At the HSE06 on r2SCAN geometries level, a Ga atom (neighbours O at 1.77, 1.79 and 1.88 Å; nearest metal Zn at 2.94 Å; 1.78 Å from the defect) at an O vacancy (charge +1; the missing O was bonded to 2 Ga and 1 Zn; nearest metals Ga at 1.8 Å, Ga at 1.8 Å, Zn at 2.4 Å, Ga at 3.9 Å and In at 3.9 Å) in amorphous-phase InGaZnO4 (remark: a learned potential made the glass; this form is never the stable one in HSE06) shows an integrated s spin density within the atom's PAW sphere of 0.033 electrons, a p contribution to the atom's net spin in its projector augmented-wave (PAW) sphere of 0.071 electrons and a d spin density integrated over the atom's PAW sphere of 0.015 electrons.

According to PBEsol on HSE06 geometries, the H-F pair (H_{i}–F_{i}) in alpha-quartz O2Si (charge -1, spin 1/2, about C1 symmetry, nucleus: Si with 4 O at 1.66 to 1.72 Å and 1 F at 1.70 Å, 2.18 Å from the atom with the most spin) (remark: this charge is never the stable one; the isotropic part lacks core polarization) has an isotropic hyperfine interaction with the ²⁹Si nucleus of 13.9 MHz and a b(²⁹Si) (A∥ = a + 2b) of -1.06 MHz.